[r²SCAN+rVV10] PtBaP [P2₁3], (110) face: work function = 1.98 eV
[PBE] Ga₂ScCa [Pmmn], (001) face: work function = 2.52 eV
[r²SCAN] CaRuSi3 [I4mm], (100) surface: work function = 3.90 eV
[r²SCAN+rVV10] NbPSe [Immm], (001) face: work function = 5.24 eV